Computed values

ordered Ge<sub>0.375</sub>Si<sub>0.625</sub> (No. 6)
functional: MACE-MPA-0 (machine-learned potential)
bulk modulus: 80 GPa

ScAlB<sub>2</sub>N<sub>4</sub> (No. 6)
functional: DFT-PBEsol
lattice constant a: 4.428 Å
lattice constant b: 2.870 Å
lattice constant c: 5.354 Å

ZnBi2O6 (P42/mnm), (001) surface, 14.9 Å film
functional: DFT-PBE
surface energy: 1.4 J/m2

Tl<sub>2</sub>AlInSe<sub>4</sub> (No. 121)
functional: DFT-PBEsol
mean electron effective mass: 0.33 m_e

HfZr2N3 (P21/m), neutral Zr-on-Hf antisite, 24-atom cell, from the pure elements
functional: MACE-MPA-0 (machine-learned potential)
formation energy: 0.1 eV

RuCuAl<sub>4</sub> (No. 166), point defect Cd<sub>Al</sub> (4-fold site), sublattice concentration 1/16
functional: SevenNet-0 (machine-learned potential)
substitution energy: 0.7 eV

Hf<sub>3</sub>TaC<sub>4</sub> (No. 123), point defect Mn<sub>Ta</sub>, sublattice concentration 1/4
functional: DFT-PBEsol
density of states within about 0.4 eV of the Fermi level: 0.228 states/eV per atom
spin polarisation near the Fermi level: 1.08 %
net spin moment of the cell: 2.446 μB
largest spin moment on one atom: 2.417 μB

Ga<sub>4</sub>Sc<sub>3</sub>AlO<sub>12</sub> (No. 1)
functional: WC
remark: doubtful: it includes the strain energy of another functional's geometry
energy of mixing from GaAlO3 and GaScO3 in the Cm structure: -15.24 meV/atom

SnPtS<sub>2</sub>Se<sub>2</sub> (No. 6), two-dimensional structure, 2-layer stack
functional: DFT (LDA)
remark: doubtful: the k-points may have missed a band edge, or a crossing of bands
electron affinity: 4.7 eV

BiSbSeTe<sub>2</sub>, two-dimensional structure
functional: DFT-PBE
remark: doubtful
electron affinity: 4.1 eV

TiVCN (P4/mmm), neutral N vacancy, 32-atom cell
functional: rev-vdW-DF2
density of states within about 0.4 eV of the Fermi level: 0.565 states/eV per atom

zinc-blende cadmium(II) selenide (No. 216), point defect V<sub>Cd</sub><sup>×</sup>, 32 atoms/cell
functional: PBE+D3
remark: doubtful
net spin moment of the cell: 0.498 μB
largest spin moment on one atom: 0.033 μB